Calculated properties

Q: What does r2SCAN+U give for FrFeMo$_{2}$O$_{8}$ (space group C2/m)?
A: The magnetic moment per atom is 0.0 Bohr magnetons per atom.

Task: estimate the r2SCAN+U result for Cr$_{3}$O$_{8}$ (space group P2$_{1}$/c).
Answer: magnetic moment per atom 0.0 Bohr magnetons per atom